Simulation summary

α-Al2O3 (R-3c), C replacing O next to an O vacancy defect, charge -1, spin 1/2, about C1 symmetry, nucleus: Al with 5 O at 1.85 to 1.99 Å, 3.27 Å from the atom with the most spin | r²SCAN on HSE06 geometries | quadrupole coupling eQVzz/h of ²⁷Al: 5.69 MHz | net spin on the atom (in its Voronoi cell): 0.182 electrons
wurtzite AlN (P63mc), interstitial C, charge +3, spin 1/2, about C3v symmetry, nucleus: Al with 4 N at 1.86 to 2.01 Å, 2.45 Å from the atom with the most spin, mean of 3 alike | HSE06 (remark: this charge is never the stable one; a lower, rearranged state exists) | quadrupole coupling eQVzz/h of ²⁷Al: 14.0 MHz | field-gradient asymmetry η: 0.04 | net spin on the atom (in its Voronoi cell): 0.019 electrons | net s spin on the atom (in its PAW sphere): 0.002 electrons | net d spin on the atom (in its PAW sphere): 0.006 electrons